{"formula": "Pt2VO6", "sg": "C2/m, #12", "case": "temperature: 300, grain: 50", "xc": "Boltzmann equation in r²SCAN+U", "average phonon linewidth-to-frequency ratio at 300 K from the Boltzmann transport equation with r2SCAN+U [%]": 0.62}
{"formula": "MgNiGeO4", "sg": "Imma, #74", "case": "temperature: 300", "xc": "Boltzmann equation in r²SCAN+U+rVV10", "average phonon linewidth-to-frequency ratio at 300 K from the Boltzmann transport equation with r2SCAN+U [%]": 0.81, "relative contribution of phonon coherences to the lattice thermal conductivity at 300 K (BTE, r2SCAN+U) [%]": 1.42}
{"formula": "Ba7Ca2Mn5O20", "sg": "C2", "case": "temperature: 300", "xc": "Boltzmann equation in r²SCAN+U", "average phonon linewidth-to-frequency ratio at 300 K from the Boltzmann transport equation with r2SCAN+U [%]": 5.27, "relative contribution of phonon coherences to the lattice thermal conductivity at 300 K (BTE, r2SCAN+U) [%]": 45.85}
{"formula": "Ni4MnO5", "sg": "R-3m, #166", "case": "temperature: 300", "xc": "Boltzmann equation in r²SCAN+U", "average phonon linewidth-to-frequency ratio at 300 K from the Boltzmann transport equation with r2SCAN+U [%]": 1.70, "relative contribution of phonon coherences to the lattice thermal conductivity at 300 K (BTE, r2SCAN+U) [%]": 4.00}
{"formula": "Tl4TiSnO6", "sg": "P-1, #2", "xc": "Boltzmann equation in r²SCAN+U", "average phonon linewidth-to-frequency ratio at 300 K from the Boltzmann transport equation with r2SCAN+U [%]": 16.6}
{"formula": "NiCoO2", "sg": "R-3m, #166", "case": "temperature: 300, grain: 20", "xc": "Boltzmann equation in r²SCAN+U", "average phonon linewidth-to-frequency ratio at 300 K from the Boltzmann transport equation with r2SCAN+U [%]": 1.80, "relative contribution of phonon coherences to the lattice thermal conductivity at 300 K (BTE, r2SCAN+U) [%]": 1.00}
{"formula": "Cu2PtO3", "sg": "Cccm, #66", "case": "temperature: 300", "xc": "Boltzmann equation in r²SCAN+U", "average phonon linewidth-to-frequency ratio at 300 K from the Boltzmann transport equation with r2SCAN+U [%]": 0.59, "relative contribution of phonon coherences to the lattice thermal conductivity at 300 K (BTE, r2SCAN+U) [%]": 0.66}
{"formula": "Cu2NiSiO4", "sg": "P2/m, #10", "case": "temperature: 300", "xc": "Boltzmann equation in r²SCAN+U", "average phonon linewidth-to-frequency ratio at 300 K from the Boltzmann transport equation with r2SCAN+U [%]": 1.33, "relative contribution of phonon coherences to the lattice thermal conductivity at 300 K (BTE, r2SCAN+U) [%]": 0.83}